Simulation summary

[optB88-vdW//rev-vdW-DF2] adlayer of CH₃O on the Si termination of CoSi₂(111), supercell area of 1.12 nm² (remark: not checked against measurements; lies above a mixture of thinner and denser layers in rev-vdW-DF2): integral formation energy per adsorbate at 3.6 nm⁻² coverage, vs. CH₄(g), H₂O(g) and H₂(g) = 0.08 eV, integral formation energy per adsorbate at 5.4 nm⁻² coverage, vs. CH₄(g), H₂O(g) and H₂(g) = 0.02 eV
[r2SCAN meta-GGA] cubic nickel monoaluminide (Pm-3m), freestanding 3.04-nm-thick (110)-oriented thin film, 15-atomic-layer slab, ordered O adsorption on the top side at a coverage of 8.6 × 10¹⁴ atoms/cm², conduction along [001] at 300 K (remark: not checked against measurements): ballistic conductance per unit width at E − E_F = -0.2 eV = 32.1 G₀/nm, ballistic conductance per unit width at E − E_F = -0.1 eV = 32.7 G₀/nm, ballistic conductance per unit width at E − E_F = +0.1 eV = 31.3 G₀/nm, ballistic conductance per unit width at E − E_F = +0.2 eV = 30.6 G₀/nm
[CCSD(T)//ωB97X-D3(BJ)] gaseous SiH3(OtBu), name: (tert-butoxy)silane (remark: not checked against measurements): vertical IE = 10.29 eV, adiabatic IE = 9.66 eV
[PBEsol on r²SCAN+rVV10 geometries] anatase TiO2 with 6 Zr for Ti in 8 formula units, one quasi-random cell, stress-free, space group P-1, the ideal anatase cell's axes a ≤ b (remark: not checked against measurements): ⟨Z*_aa⟩ of Ti = 5.89 e, mean Ti BEC along b = 6.04 e, mean Born effective charge Z*_cc of Ti = 5.04 e, ⟨Z*_aa⟩ of Zr = 5.65 e, mean Zr BEC along b = 5.65 e, mean Born effective charge Z*_cc of Zr = 5.24 e
[r²SCAN ΔSCF on HSE06 geometries] amorphous Al2O3 on amorphous InGa3Zn2O8, O atom (bonded to 1 H at 0.97 Å, 1 Ga at 1.86 Å and 1 In at 2.31 Å; bonded to the added H; 3.8 Å into the amorphous InGa3Zn2O8 from the interface) at a Ga vacancy with added 2 H (charge -1; 2.4 Å into the amorphous InGa3Zn2O8 from the interface) in a stack (remark: atoms' shifts narrowly missed their lab check; one small model of the interface; includes a wider rearrangement of the stack): O 1s chemical shift from the average binding energy in the bulk-like region of the amorphous InGa₃Zn₂O₈ in the absence of the defect = 0.85 eV
[HSE06 on r²SCAN geometries] amorphous In-Ga-Zn-O (In:Ga:Zn = 2:1:1), Ga atom (bonded to 4 O; 3.32 Å from the defect) at an O vacancy holding one H (charge -1; as H on metal; the missing O was bonded to 1 In, 1 Ga and 1 Zn; nearest metals In at 2.2 Å, In at 2.6 Å, Ga at 3.3 Å, Zn at 3.6 Å and Ga at 3.8 Å) (remark: such values missed their lab check; a learned potential made the glass; it may ionize in a larger cell; metals trap two of the electrons, and in HSE06 such forms are almost never as stable as charge +1; includes a lasting rearrangement of the glass): ⁷¹Ga C_Q = -20.5 MHz
[BEEF-vdW + harmonic transition-state theory on rescaled rev-vdW-DF2 geometries and vibrations] outward diffusion of N at the Si-terminated MnP-type RhSi(011) surface, axes b < a < c, 1.3 N atoms/nm², from its most stable site up to 2.15 Å deep to that on the surface (remark: not checked against measurements): log₁₀ rate constant (s⁻¹) at 200 °C = 7.4, log₁₀ rate constant (s⁻¹) at 300 °C = 8.4, log₁₀ rate constant (s⁻¹) at 400 °C = 9.1
[r2SCAN meta-GGA] monoclinic IGZO (P2/m), pair made of the Ga vacancy and H at an interstitial site, Ga and Zn ordered in rows, charge -2, Cs symmetry, local vibrational mode: the 3rd highest of 3, a bend or wag of H across its bond to O: ¹⁶O → ¹⁸O isotope shift of the harmonic frequency for an O atom 0.98 Å from the defect H atom = -4.4 1/cm